Simulation summary

Q: What does r2SCAN give for a (100) slab of FeSb2O6 [#136] (9.4 Å film) (remark: doubtful)?
A: The electron spin polarization in an energy window around EF is -54.37 %.

Task: estimate the HSE06 result for a (010) slab of Ag2PbBr4 [#12] (11.2 Å film) (remark: doubtful: it includes the strain energy of another functional's geometry).
Answer: specific surface energy 0.15 J/m^2

Q: What does PBEsol give for the P_N defect (next to 5 Ti and 1 Zr) in ZrTi4N5 [#87] (1 in 15)?
A: The density of states within about 0.4 eV of the Fermi energy is 0.431 states/eV per atom.

Q: What does AM05 give for Ni6Sn7Bi [Pm]?
A: The density of states within about 0.4 eV of the Fermi energy is 0.451 states/eV per atom.